First-principles data

Mg3Zn3S2Se4 in Cm, +1% uniaxial strain along [010] by HSE → lowest zone-center optical phonon frequency (negative if imaginary) 55.01 1/cm
SnGaIn4Sc6 in I4/mmm by HSE → ΔEf -0.5 eV per atom